Computed values

Q: What does PBE+D3(BJ) give for a sheet of In2SeS (space group P63mc) (3 layers)?
A: The average nearest-neighbor distance ⟨dNN⟩ is 2.598 Å, the thickness t measured between outermost atomic centres is 21.79 Å and the mean interlayer d-spacing is 8.254 Å.